First-principles data

1. hcp elemental silver [P63/mmc], initially HCP: SCC-DFTB (tight binding) density of states within about 0.2 eV of the Fermi energy 0.344 states/eV per atom, mean Fermi velocity ⟨v_F⟩ 11.48 10⁵ m/s, polycrystalline shear modulus in the Voigt-Reuss-Hill approximation 18.08 GPa, Hill-averaged Young's modulus 51.35 GPa, ΔE vs. FCC 2.10 meV per atom, Hill-averaged Poisson ratio 0.420; vs lab value: Ag (Fm-3m): shear modulus 28 GPa (approximate), Young's modulus 82.7 GPa (isotropic); Ag (phase not stated): Poisson's ratio 0.37 (drawn, annealed)
2. WNbS2Te2 [P-6m2]: DFT-PBE density of states within about 0.2 eV of the Fermi energy 0.684 states/eV per atom
3. CuFeSe2 (copper iron diselenide) [R-3m], starting from the C2/m structure: DFT (r2SCAN) density of states within about 0.2 eV of the Fermi energy 0.537 states/eV per atom, mean Fermi velocity ⟨v_F⟩ 4.378 10⁵ m/s, spin polarization around the Fermi energy -17.12 %, maximum atom-resolved spin moment 3.060 μB
4. MgCu6Zn [P4/mmm], +1.6% (110) biaxial strain: PBEsol+D3(BJ) density of states within about 0.2 eV of the Fermi energy 0.294 states/eV per atom
5. PbPd2O3 [Cmmm], at 12 gigapascals: SCAN density of states within about 0.2 eV of the Fermi energy 0.507 states/eV per atom
6. ZrTaSiGe [Pmm2]: revTPSS density of states within about 0.2 eV of the Fermi energy 0.411 states/eV per atom
7. AgCu2AuSn2 [I4mm], under biaxial strain of +2% in the (100) plane, other dimensions fixed: DFT-PBE density of states within about 0.2 eV of the Fermi energy 0.354 states/eV per atom, strain energy 8.074 meV per atom, mean biaxial stress (tension positive) 3.347 GPa
8. NbTiN2 [P4/mmm]: rev-vdW-DF2 density of states within about 0.2 eV of the Fermi energy 0.473 states/eV per atom, mean Fermi velocity ⟨v_F⟩ 7.720 10⁵ m/s, polycrystalline shear modulus in the Voigt-Reuss-Hill approximation 164.3 GPa, Hill-averaged Young's modulus 416.6 GPa, C11 501.0 GPa, C12 255.4 GPa
9. Ta4GeC3 [P-43m]: DFT-PBEsol density of states within about 0.2 eV of the Fermi energy 0.370 states/eV per atom
10. Fe4CoPt2Ni [Cm], under biaxial strain of -2.25% in the (001) plane, other dimensions fixed: optB88-vdW density of states within about 0.2 eV of the Fermi energy 0.947 states/eV per atom, spin polarization around the Fermi energy -11.52 %, maximum atom-resolved spin moment 2.548 μB
11. Nb2WGe6 [C222]: RPBE density of states within about 0.2 eV of the Fermi energy 0.353 states/eV per atom
12. WHfO4 [Cmmm], +1.2% (001) biaxial strain: DFT (LDA) density of states within about 0.2 eV of the Fermi energy 0.740 states/eV per atom
13. HfMoN2 [P-3m1]: DFT-PBE (remark: doubtful) density of states within about 0.2 eV of the Fermi energy 0.284 states/eV per atom
14. SbNbS4 [P-6m2], -1% (0001) biaxial strain: DFT (LDA) density of states within about 0.2 eV of the Fermi energy 0.598 states/eV per atom, strain energy 2.322 meV per atom, mean biaxial stress (tension positive) -1.941 GPa
15. WC-type tantalum mononitride, -0.5% (0001) biaxial strain: DFT-PBE density of states within about 0.2 eV of the Fermi energy 0.033 states/eV per atom, strain energy 1.548 meV per atom, mean biaxial stress (tension positive) -4.013 GPa
16. Hg3Bi2 [Pn-3m]: DFT (LDA) (remark: doubtful) density of states within about 0.2 eV of the Fermi energy 0.378 states/eV per atom